crystal & space group & functional & result \\
\hline
Ba2CuPaS5 & Cmc21 & r²SCAN+rVV10 & electron effective mass 11.00 m_e \\
TiTaCrRu & P4mm & r2SCAN meta-GGA & V_zz(Ti) -0.47 ×10²¹ V/m²; asymmetry parameter η of the Ti EFG tensor 0.00; unsigned quadrupole coupling constant (QCC) of Ti 2.81 MHz; highest pure quadrupole resonance frequency of titanium 0.601 MHz; V_zz(Ta) 0.40 ×10²¹ V/m²; asymmetry parameter η of the Ta EFG tensor 0.00 \\
Pd7SnP2 & I4/mmm & r2SCAN meta-GGA & computed E_g (with SOC) 0.00 eV \\
Pt6Cu2In & P4_2/mnm & r2SCAN meta-GGA & ΔH_f -0.2 eV atom⁻¹ \\
LaSc2Cu6 & P6/mmm & r2SCAN meta-GGA & CIELAB lightness L* 78; redness (a*) 16; CIELAB yellow-blue coordinate b* 9; chroma C* 18 \\
C4H6N10 & P21/c & r²SCAN+rVV10 & C11 28.8 GPa; C12 11.7 GPa; C13 21.4 GPa; C22 72.5 GPa; C23 38.3 GPa; C33 63.4 GPa \\
Ti3W2MoB4 & Amm2 & r2SCAN meta-GGA & ε_2^inter(3 eV) 17; ε_2^inter(5 eV) 12 \\
Y5As4Te & C2/m & r²SCAN+rVV10 & computed VBM–CBM gap 0.0 eV \\
Mo2AlC MAX phase & P63/mmc & r2SCAN meta-GGA & worst-axis ρ_0λ 21.4 ×10⁻¹⁶ Ω m² \\
Ti4CuGa3 & P4/mmm & r2SCAN meta-GGA & ΔH_f -0.4 eV atom⁻¹ \\
LaRu2GeAs & I4mm & r2SCAN meta-GGA & computed VBM–CBM gap 0.0 eV \\
La9Sb5O5 & P4/n & r²SCAN+rVV10 & 5p orbital population per Sb atom (occupied states) 3.8; occupied Sb 5p band centre relative to E_F -2.43 eV; 2p orbital population per O atom (occupied states) 4.7; occupied O 2p band centre relative to E_F -5.31 eV \\